Computed values

Task: estimate the DFT-r2SCAN result for Ni-site W at the (011) twin boundary in NiSi (MnP structure type) (one solute atom per 0.66 nm²) (remark: not checked against measurements).
Answer: solute segregation energy to the energetically preferred site from a substitutional site in bulk NiSi (negative if bound) -0.16 eV